DFT results

When Pd2Pt8As3Se5 in P1 is calculated with phonons alone in PBEsol, at 300 K, the 300 K mean free path of conduction electrons is 7.6 nm. When barium monoferrite in Cmc21 is calculated with r2SCAN+U, the shear modulus is 32 GPa and the E-modulus is 85 GPa. We ran DFT-r2SCAN on Sc4GaO in Cmcm and found that its volume per atom is 17.6 Å³/atom. We ran the study of a defect (r2SCAN+rVV10, against HSE06's band edges) on a La_Ba center in BaHfTe3 in Pnma and found that its defect formation energy at mid-gap under the most favorable growth conditions is -0.50 eV. When Cs3CuO3 in Pbca is calculated with r2SCAN+U, the net magnetization is 0.00 μB/atom. When ScHf2TiN4 in Cmmm (spin-orbit: if heavy) is calculated with the bands' velocities (r2SCAN, with PBEsol's spin-orbit correction), the unscreened free-carrier plasma energy (r2SCAN meta-GGA, any SOC correction included) is 6.26 eV. When NdNiSb2 in P4/nmm is calculated with DFT-r2SCAN, the spin polarization P of the electric current (P < 0 for minority spin) is 0.00 %, the ω_p,min over all directions is 2.20 eV, the plasma frequency maximized over polarization directions is 4.28 eV, the bulk resistivity times mean free path, ρ_0λ is 18.6 10⁻¹⁶ Ω m², the ρ_0λ along the optimal transport axis is 14.5 10⁻¹⁶ Ω m² and the highest ρλ among the transport axes is 42.7 10⁻¹⁶ Ω m². We ran DFT-r2SCAN on Mg2Al3Si5 in P4/mmm and found that its volume per atom is 15.7 Å³/atom. We ran DFT-r2SCAN on Ca2BiNbO6 in P21/c and found that its mass density is 5.84 g cm⁻³, its energy relative to competing phases is 54 meV atom⁻¹ and its energy of cohesion is 5.69 eV atom⁻¹. When the (100) surface of Ti(TeO3)2 in P21/c is calculated with r2SCAN+rVV10, the surface energy σ is 0.67 J/m2. We ran TASK on Ag4SO4 in I-42m and found that its theoretical energy difference ΔE_g between the smallest direct and fundamental band gaps in TASK is 0.02 eV. When Sc3SiSe2 in C2/m is calculated with DFT-r2SCAN, the volume per atom is 20.6 Å³/atom. When delafossite copper aluminum oxide in R-3m is calculated with r2SCAN+U, the net magnetization is 0.00 μB/atom. We ran Boltzmann equation in r2SCAN+rVV10 on As2Te2Se in R-3m (temperature: 300) and found that its average relative linewidth ⟨Γ/ω⟩ at room temperature from the r2SCAN phonon Boltzmann equation is 10.38 %. When the (011) surface of TlI2 in P21/c is calculated with r2SCAN+rVV10, the surface energy σ is 0.20 J/m2. We ran a learned potential, on a structure that the potential relaxed and DFT didn't on LiGa2Ge2 in P3m1 and found that its V_MLIP (MLIP-relaxed geometry, not DFT-relaxed) is 19.64 Å³/atom, its formation energy from a machine-learning potential on its own relaxed structure without DFT relaxation is -0.112 eV atom⁻¹ and its ML-potential decomposition energy (negative if stable, structure relaxed by the potential and not by DFT) is 72 meV atom⁻¹.